{"formula": "slab model of the tetragonal HfO₂ (100) surface (P42/nmc, free-standing, 8 cation layers)", "case": "planes indexed in a 3.6 Å × 3.6 Å × 5.2 Å cell, peroxide-type O adatom coverage of 3 per 37 Å² cell on each face", "xc": "r2SCAN+rVV10", "remark": "not checked against measurements; it may have no barrier to the lower form; only metastable", "vertical distance from cation layer 7 to cation layer 8, counted from the face where the vacuum level is higher [angstrom]": 1.722}
{"formula": "unsupported 8-cation-layer (011) slab cleaved from ferroelectric o-Hf₀.₅Zr₀.₅O₂ (Pca21)", "case": "polar axis along c, alternating Hf and Zr planes, 2 H₂O adsorbed per 37 Å² surface cell on each side", "xc": "r2SCAN+rVV10", "remark": "not checked against measurements; it may have no barrier to the lower form; only metastable", "out-of-plane distance between metal-ion layers 7 and 8, numbered from the positively poled face [angstrom]": 1.628}
{"formula": "unsupported 8-cation-layer (101) slab cleaved from ferroelectric o-ZrO₂ (Pca21)", "case": "polarization axis c, +3% applied biaxial strain, adsorbate-free", "xc": "r2SCAN+rVV10", "remark": "not checked against measurements; it may have no barrier to the lower form; only metastable", "out-of-plane distance between metal-ion layers 7 and 8, numbered from the positively poled face [angstrom]": 1.611}